First-principles data

Compound; Theory; Result
GaAs–AlAs alloy (30% AlAs) doped with Mg to 10^20.7 cm⁻³, grown at 900 °C, anion share 0.75 and a hydrogen partial pressure of 10^−1 bar, with a post-growth anneal at 400 °C; VASP (PBEsol with hybrid band edges); "common logarithm of the number of holes per cubic centimeter 19.05; acceptor energy level 0.0315 eV; log₁₀ of the charge carried by compensating defects in e per cm³ 20.22; supersaturation expressed as a chemical potential difference 0.374 eV"
WS2, doped with 10^20.4 cm⁻³ Nb, grown at 900 °C with anion share 0.45; VASP (PBEsol with hybrid band edges); "common logarithm of the number of holes per cubic centimeter 19.84; log10 of the solid solubility limit in atoms/cm³ 20.31; supersaturation expressed as a chemical potential difference 0.140 eV"
MoS2 (dopant: Nb, doping density: 10^19.5/cm³, growth: 1100 °C at anion share 1); our DFT code (r2SCAN); "common logarithm of the number of holes per cubic centimeter 19.04; acceptor energy level 0.0980 eV; supersaturation expressed as a chemical potential difference -0.763 eV"
BAs doped with beryllium (10^19.6 cm⁻³) and sulfur (10^18.6 cm⁻³) and annealed at 700 °C following growth at 900 °C in 10^−1 bar of hydrogen with anion share 0.5; our DFT code (r2SCAN); "common logarithm of the number of holes per cubic centimeter 19.55; acceptor energy level 0.0464 eV; log10 of the solid solubility limit in atoms/cm³ 14.77; supersaturation expressed as a chemical potential difference 0.446 eV"